| compound | space group | system | method | K0 [GPa] |
|---|---|---|---|---|
| orthorhombic GaCuSTe | I212121 | - | HISS | 65 |
| orthorhombic MoMg3P4 | Pmn21 | - | PET-OMAD-S (machine-learned potential) | 58 |
| trigonal SnPbK2Sb2 | P3m1 | - | PET-OMat-S (machine-learned potential) | 19 |
| RuCo2NiSi8 | P4/mmm | - | PET-OMat-S (machine-learned potential) | 162 |
| tetragonal TaZrSi | I4/mmm | - | HSE12 | 172 |
| Li3Ba2SrP3 | R32 | - | PET-OMat-S+D3(BJ) (machine-learned potential) | 42 |
| monoclinic Ru6Al2NbTi3 | C2/m | - | PBEsol | 235 |
| rhombohedral ordered LiZnP0.5Sb0.5 | R3m | - | r2SCAN | 56 |
| SrMg5P4 | P-3m1 | - | r2SCAN | 63 |
| triclinic BiMg2AsP2 | P1 | - | PET-OMat-S (machine-learned potential) | 36 |
| monoclinic Al6Ti3Zr2Hf | C2/m | - | PET-OMat-S (machine-learned potential) | 104 |
| orthorhombic Ni2VNb | Imma | - | HSE03 | 212 |
| monoclinic RuFe5 | C2/m | - | PBEsol | 218 |
| LaZn | Pm-3m | - | LDA | 58 |
| TaIrSn | F-43m | - | PBEsol | 200 |
| rhombohedral AgYSSe | R-3m | - | PET-MAD-S 1.6 (machine-learned potential) | 67 |
| triclinic Bi2Cs2O5 | P1 | - | MACE-MPA-0+D3(BJ) (machine-learned potential) | 24 |
| monoclinic Cu6Pt3Ni2Co | C2/m | - | PBEsol | 211 |
| B2 GaCo | Pm-3m | under 9 GPa | PET-OMAD-S (machine-learned potential) | 225 |
| tetragonal NiCuIr2 | I-4m2 | - | PBEsol | 293 |
| tetragonal NiCoLaAs2 | I-4m2 | - | PBEsol | 113 |
| cubic SnSr2 | Fm-3m | - | PET-OMAD-S (machine-learned potential) | 27 |
| orthorhombic CuSrBaLiO4 | Pmmm | - | PBEsol | 95 |
| alpha-AuTi | - | - | PET-OMAD-S (machine-learned potential) | 150 |